| Crystal | Symmetry | Method | Result |
|---|---|---|---|
| orthorhombic Ba2FeInO5 | #74 | r2SCAN+U | largest site-resolved magnetic moment 3.65 μB; μ0M 0.00 T; lowest energy among non-FM spin configurations, referenced to FM -191 meV per magnetic atom |
| orthorhombic Sr3Mn2O8 | #44 | r2SCAN+U | mean atomic volume 14 A^3/atom |
| rhombohedral lithium hexafluoroniobate | #148 | DFT-r2SCAN | shear modulus G 18.6 GPa; Young's modulus E 37 GPa |
| Eu3ZnN | Pm-3m | DFT-r2SCAN | ρ 7.08 g cm⁻³; E_hull (compound itself excluded from the hull) 86 meV per atom; atomisation energy per atom 3.14 eV per atom; total density of states (TDOS) at EF 2.04 per eV per atom |